Computed values

Crystal & Space group & Theory & Result \\
\hline
CuKF₂ & R3̄m & DFT-HSE06 & enthalpy of formation -2.08 eV/atom \\
MgCuIr₂ & Cmm2 & DFT-HSE06 & V/N 14.4 Å³ per atom \\
Cd₃ZnSTe₃ & Cm & DFT-PBEsol & directionally averaged hole effective mass (harmonic mean) 0.166 m0; Voigt–Reuss–Hill shear modulus 16.98 GPa; Hill Young's modulus EH 45.55 GPa; frequency of the highest optical mode at Γ in the computed cell 278.1 cm-1; formation energy referenced to the I4̄2m phases of Zn₄STe₃ and Cd₄STe₃ 3.193 meV per atom; Poisson's ratio (Voigt–Reuss–Hill average) 0.341 \\
CoCu₈ & I4/mmm & PBEsol+SOC & net magnetic moment μ 0.12 μ_B/atom \\